## Ba2YbSeO6 (Fm-3m)
DFT-r2SCAN results
barium 5p occupation number per atom: 5.9
mean energy of the filled barium 5p states measured from the valence band edge: -12.19 eV
ytterbium 5d occupation number per atom: 1.2
mean energy of the filled ytterbium 5d states measured from the valence band edge: -3.97 eV
ytterbium 4f occupation number per atom: 13.2
mean energy of the filled ytterbium 4f states measured from the valence band edge: -1.59 eV

## ScPd2Al4 (Pnma, #62)
DFT-r2SCAN results
ratio of absorption cross-section to particle volume for a small sphere suspended in water at wavelengths of 400 to 700 nm: 17 μm²/μm³
ratio of absorption cross-section to particle volume for a small sphere suspended in water at wavelengths of 700 to 1350 nm: 5.7 μm²/μm³

## Mn2Pd3O8 (C2/m)
r2SCAN+U results
electron density-of-states effective mass: 3.9 mₑ
effective DOS Nc (T = 300 K): 1.9e+20 cm⁻³
energy offset of the next same-spin conduction band: 0.05 eV
effective mass of a hole (m*h): 4.8 mₑ
valence band DOS mass: 7.2 mₑ
valence band effective density of states Nv at 300 K: 4.8e+20 cm⁻³

## Ba4PdAu3 (Pmm2, #25)
DFT-r2SCAN results
principal EFG component Vzz at the Pd site: 5.00 ×10²¹ V/m²
electric field gradient asymmetry η at the palladium nucleus: 0.72
unsigned quadrupole coupling constant (QCC) of Pd: 79.8 MHz
highest NQR transition frequency for Pd: 22.1 MHz

## KSn(SO4)F (P-1, #2)
DFT-r2SCAN results
C44: 14.3 GPa
C55: 13.3 GPa
C66: 14.1 GPa
C14: 3.0 GPa
C15: 3.4 GPa
C16: 0.4 GPa

## Na3Tl3CrBr8 (C2/m)
r2SCAN+U+rVV10 shifted to the HSE06 gap results
RI at 589 nm (vibration direction 11° from a): 1.87
index of refraction for b-polarized light (589 nm): 1.87
n (λ = 589 nm, E at 21° to c): 1.96

## V13Mn3 (Amm2, #38)
DFT-r2SCAN results
vanadium 3d occupation number per atom: 4.0
DOS-weighted average of E − EF over occupied V 3d states: -1.54 eV
manganese 3d occupation number per atom: 5.8
DOS-weighted average of E − EF over occupied Mn 3d states: -2.24 eV

## Sr2SnGeSe4 (P2/m, #10)
r2SCAN+rVV10 results
principal EFG component Vzz at the Sn site: 0.61 ×10²¹ V/m²
electric field gradient asymmetry η at the tin nucleus: 0.09
principal EFG component Vzz at the Ge site: 0.56 ×10²¹ V/m²
electric field gradient asymmetry η at the germanium nucleus: 0.29
unsigned quadrupole coupling constant (QCC) of Ge: 2.64 MHz
highest NQR transition frequency for Ge: 0.436 MHz

## LaIrPt (Imma, #74), 193Ir Mössbauer resonance
DFT-r2SCAN results
iridium isomer shift referenced to metallic iridium: 0.65 mm/s

## FeAlW2O8 (P-1, #2)
r2SCAN+U results
C24: -8.7 GPa
C25: -23.0 GPa
C26: -13.4 GPa
C34: -0.8 GPa
C35: -24.0 GPa
C36: 1.6 GPa

## Ba6GaBr5 (C2/m, #12)
r2SCAN+rVV10 results
unscreened Drude plasma energy: 2.66 eV
minimum principal-axis bare plasma energy ħω_p,min: 2.57 eV
lowest plasmon excitation energy: 10.58 eV
plasmonic figure of merit −ε′/ε″ at 633 nm: 0.07
solar absorptivity of the opaque material: 63 %
luminous transmittance of a 10 nm thick film: 69 %

## CuGaSiSe4 (I-4)
r2SCAN shifted to the HSE06 gap results
ordinary index no at 589 nm (E ⊥ c): 2.88
refractive index along the c axis at 589 nm: 2.86

## BiCdF6 (P-31c)
DFT-r2SCAN results
principal EFG component Vzz at the Bi site: -5.66 ×10²¹ V/m²
electric field gradient asymmetry η at the bismuth nucleus: 0.02
unsigned quadrupole coupling constant (QCC) of Bi: 57.8 MHz
highest NQR transition frequency for Bi: 9.63 MHz
principal EFG component Vzz at the Cd site: -3.62 ×10²¹ V/m²
electric field gradient asymmetry η at the cadmium nucleus: 0.03

## Sr2Ir4ZnGe3 (P-4m2, #115)
DFT-r2SCAN results
Bader partial charge averaged over Sr sites: 1.41 e
Bader partial charge averaged over Ir sites: -1.02 e
Bader partial charge averaged over Zn sites: 0.39 e
Bader partial charge averaged over Ge sites: 0.30 e

## HfPtGa2 (Cmcm, #63)
DFT-r2SCAN results
Im ε_inter at ħω = 3 eV: 17
Im ε_inter at ħω = 5 eV: 12

## CePuBr4 (P2/m, #10)
r2SCAN+rVV10 results
ΔEf: -1.84 eV atom⁻¹